Computed values

low-density amorphous InGaZnO4 (mass density 5.53 g/cm³) containing an H_i defect (E_F at CBM, ½H2 as reference state, 168-atom structure no. 6) was studied in HSE06 (relaxed in HSE06) (remark: a learned potential made the glass; not checked against measurements), where its formation energy of the most favorable site in the +1 charge state equals -0.80 eV and its energy of formation at the most favourable site (charge -1, only the hydride included at -1) equals 0.51 eV.